DFT results

We ran r2SCAN+rVV10 on TiBr3 (R-3c, no. 167) and found that its magnetic moment is 0.0 Bohr magnetons per atom.
When Be3ScO3F3 (R3, no. 146) is calculated with HSE, the computed electronic band gap is 7.0 eV.